[DFT (LDA)] GeBi2Sb2Te7 [P-3m1], ε_biax = -3.6% in the (0001) plane, all other strains zero: strain energy Es = 30.50 meV/atom, average of the two in-plane principal stresses (tension taken as positive) = -4.770 GPa
[PET-OMat-S (machine-learned potential)] LaYGa2O6 [R32], -1% uniaxial strain along [0001]: strain energy Es = 0.826 meV/atom, uniaxial tensile stress (negative in compression) = -2.264 GPa
[PET-OMAD-S (machine-learned potential)] In3AlP4 [R3m], (0001) biaxial strain, ε = +1%: strain energy Es = 2.081 meV/atom, average of the two in-plane principal stresses (tension taken as positive) = 1.373 GPa
[rigid-ion Morse (force field)] ScAlO3 [C2/m], -3% uniaxial strain along [010]: strain energy Es = 8.124 meV/atom, uniaxial tensile stress (negative in compression) = -8.518 GPa